First-principles data

| formula | space group | case | functional | WF [eV] |
|---|---|---|---|---|
| Ba2PtPd(100) | P21/m | 17.1 Å film | TM | 2.7 |
| ZrNi2Si2 | I4/mmm | (100) surface, 9.3 Å film | r²SCAN | 4.6 |
| TaPd5Zn4 | P4/mmm | (110) surface, 6.0 Å film | vdW-DF2 | 4.8 |
| TiNi2Si2 | P4/nmm | (100) surface, 5.4 Å film | r²SCAN | 4.4 |